DFT results

Calculations on the yttrium indium nitride YIn3N4 [Pm-3m, No. 221] (on the lattice of ScIn3N4) with PET-OMAD-S (machine-learned potential) yield a shear modulus (Hill average) of 120.4 GPa, a Young's modulus (Hill average) of 305.8 GPa, an elastic constant C11 of 394.2 GPa, an elastic constant C12 of 134.4 GPa, an elastic constant C44 of 114.5 GPa and a Poisson's ratio (Hill average) of 0.269.
Calculations on CsVAs2O7 [C2, No. 5] (+4.5% biaxial strain in the (010) plane) with PBEsol+SOC yield a largest spin moment on one atom of 1.798 μB and a largest orbital moment on one atom, in size of 0.060 μB.
Calculations on anti-CdI2-type Ti2O [P-3m1] (+0.5% uniaxial strain along [0001]) with revTPSS yield a density of states within about 0.2 eV of the Fermi level of 0.356 states/eV per atom and a mean Fermi velocity of 3.949 10⁵ m/s.
With LDA, we obtain for Ti3NbC3 [Cmcm] (remark: doubtful: it includes the strain energy of another functional's geometry) a formation energy of -0.77 eV/atom.
With PET-OMAD-S (machine-learned potential), we obtain for intermetallic ZrTa3Zn2 [Fmm2, No. 42] a formation energy of -0.01 eV/atom.
With mBEEF, we obtain for the ruthenium gallium carbide RuGaC [P2_1/m, No. 11] (remark: doubtful: it includes the strain energy of another functional's geometry) a formation energy of 0.48 eV/atom.
Calculations on intermetallic CoNi [R-3m, No. 166] with PBEsol yield a net magnetic moment of 1.12 μB/atom. In experiments on Co0.5Ni0.5 (alloy, Fm-3m), the saturation moment per atom is 1.14 μB.
With PBEsol, we obtain for orthorhombic perovskite BaTiO3 a theoretical smallest direct gap of 2.454 eV. In experiments on BaTiO3 (tetragonal, P4mm), the smallest direct gap is 3.05 eV (single crystal, 298 K, from k^2 extrapolation, optical absorption edge).